Calculated properties

Within r2SCAN meta-GGA, RhLa3C4 (C2/m, no. 12) is found to have a color coordinate L* of 70, a CIELAB a* of 7, a color parameter b* of 8 and a C*_ab of 11. Within HSE06 hybrid DFT, Al2RaS4 (Cccm, no. 66) is found to have a computed direct band gap of 4.88 eV, a computed E_gap with SO coupling of 4.82 eV and a computed direct band gap with SOC of 4.82 eV. TlAsO2 (Cc) was studied in r2SCAN+rVV10 shifted to the HSE06 gap, where its photon energy at which the direct absorption coefficient reaches 1 μm⁻¹ equals 3.54 eV, its computed offset of the absorption onset above the band gap equals 0.37 eV, its photon energy at which the direct absorption coefficient reaches 10 μm⁻¹ equals 3.91 eV, its coefficient of direct absorption for 589 nm light equals 0.00 per μm and its maximum theoretical PV efficiency for a 0.5-micrometer-thick absorber (direct absorption only) equals 1.0 %. NiSbO2 (C2221, no. 20) was studied in r2SCAN+U shifted to the HSE06 gap, where its n_a(589 nm) equals 3.30, its refractive index n_b at 589 nm equals 2.73 and its index of refraction along c at a wavelength of 589 nm equals 2.75. Within r2SCAN meta-GGA, CuBaO2Cl (Cmcm, no. 63) is found to have a per-atom electron population of the occupied Cl(3p) states of 5.8 and a mean energy of the filled chlorine 3p states measured from the valence band edge of -1.90 eV. K2CeInBr8 (P2/m) was studied in r2SCAN+U, where its CBM effective mass equals 1.70 m_0. VTi2C2 (C2/m, no. 12) was studied in r2SCAN meta-GGA, where its average net Bader charge per Ti atom equals 1.55 e, its average net Bader charge per V atom equals 0.86 e and its average net Bader charge per C atom equals -1.98 e. CuN2O6 (P-1, no. 2) was studied in r2SCAN+U+rVV10, where its per-atom electron population of the occupied Cu(3d) states equals 9.2, its mean energy of the filled copper 3d states measured from the valence band edge equals -3.53 eV, its per-atom electron population of the occupied N(2p) states equals 1.8, its mean energy of the filled nitrogen 2p states measured from the valence band edge equals -8.28 eV, its per-atom electron population of the occupied O(2p) states equals 4.5 and its mean energy of the filled oxygen 2p states measured from the valence band edge equals -3.76 eV. NbZr2Mg (C2/m, no. 12) was studied in r2SCAN meta-GGA, where its Zr 4d PDOS at E_F (states/eV/Zr atom) equals 1.00 and its Nb 4d PDOS at E_F (states/eV/Nb atom) equals 0.71. Ca3B6O13H2 (P-1, no. 2) was studied in r2SCAN meta-GGA, where its formation energy equals -2.70 eV atom⁻¹. HfAu9 (C2/m) was studied in r2SCAN meta-GGA, where its formation energy equals -0.20 eV atom⁻¹. CsCoCrF6 (C2/m) was studied in r2SCAN+U, where its electron DOS effective mass equals 4.6 m_0, its CB effective density of states at 300 K equals 2.5e+20 cm^-3, its E(next same-spin CB) − E(lowest CB) equals 0.66 eV, its energy separation to the opposite-spin conduction band minimum equals 1.24 eV, its hole effective mass m_p* equals 32 m_0 and its m_dh* equals 11 m_0. CrFe4LaSr4O15 (Cm, no. 8) was studied in r2SCAN+U, where its energy separation to the next valence band of the same spin equals 0.08 eV. Within r2SCAN+rVV10, RbGa(NH2)4 (P4/n) is found to have an electron DOS effective mass of 0.40 m_0, a CB effective density of states at 300 K of 6.4e+18 cm^-3, an energy of the next conduction band above the lowest one of 2.17 eV, a hole effective mass m_p* of 7.4 m_0, a m_dh* of 16 m_0 and an effective density of states in the valence band at 300 K of 1.6e+21 cm^-3. Pt6VSb (P4/mmm, no. 123) was studied in r2SCAN meta-GGA, where its Drude plasma frequency equals 2.95 eV, its root mean square (RMS) electron velocity on the Fermi surface equals 2.80 ×10⁵ m/s, its resistivity–mean free path product (ρλ) equals 17.5 ×10⁻¹⁶ Ω m², its lowest Drude plasma frequency equals 2.78 eV, its largest intraband plasma frequency equals 3.26 eV and its resistivity–mean free path product along the best axis equals 15.5 ×10⁻¹⁶ Ω m². Within r2SCAN meta-GGA, RuFe3Nb2 (R-3m, no. 166) is found to have a formation energy of -0.09 eV atom⁻¹.